SevenNet-l3i5 (machine-learned potential) gives AlInO3 (space group R3c) a bulk modulus K of 167 GPa. DFT-PBEsol gives TiSi3C4 (space group P3m1) a volume of 11.0 Å3/atom. DFT-PBE gives a (100) slab of BrMnP (space group Pca2_1) (thickness t = 11.7 Å) (remark: not the ground state) an avg. NN distance rNN of 2.306 angstrom, a slab thickness between the outermost nuclei of 13.24 angstrom and a shortest nearest-neighbor distance of 2.171 angstrom. r²SCAN+rVV10 gives a (11-20) slab of AuPt (space group P-6m2) (thickness t = 9.7 Å) a WF of 5.24 eV. DFT-PBEsol gives a (0001) slab of 4H hexagonal Ag (thickness t = 16.3 Å) an avg. NN distance rNN of 2.857 angstrom, a slab thickness between the outermost nuclei of 13.97 angstrom and a shortest nearest-neighbor distance of 2.855 angstrom. rSCAN gives Sn_Ga (site 2 of 5) in AsGa5P4 (space group Cm) (1-in-15 replacement) (remark: doubtful: it includes the strain energy of another functional's geometry) a ΔE_sub of 2.09 eV. DFT-PBE gives GeO6SnZn2 (space group Ima2) (remark: doubtful: the cell and its end members may not have kept one structure) a mixing enthalpy with respect to Ibam ZnGeO3 and Ibam ZnSnO3 of -3.363 meV/atom. Experimentally, SrB6 (Pm-3m) has a work function of 2.67 eV (thermionic emission). DFT-PBEsol predicts that the (110) surface of SrB6 (space group Pm-3m) (11.8 Å film) has a WF of 4.94 eV. DFT-PBE predicts that a neutral Cu vacancy in CuAl6 (space group C2/m) (35-atom cell, Al-rich) (remark: doubtful: it includes the strain energy of another functional's geometry) has an E_form of 0.60 eV. DFT-PBE predicts that Zr_Hf (site 1 of 2) in GeHf2O8Si (space group I-4) (1-in-4 replacement) has an a of 4.841 angstrom, a c of 10.61 angstrom and a ⟨d⟩ from the doped site to its 8 NNs of 2.223 angstrom. Measurements on TiO2 (phase not stated) find an electron affinity of 4.1 eV. PBEsol+U gives the (100) surface of TiO2(B) (space group C2/m) (5.8 Å film) a CBM depth below vacuum of 4.01 eV. vdW-DF-cx gives neutral V_Al in AlBi2O6Sc (space group R3) (40 atoms per supercell, pure elements as reference) (remark: doubtful: it includes the strain energy of another functional's geometry) an E_form of 11.03 eV.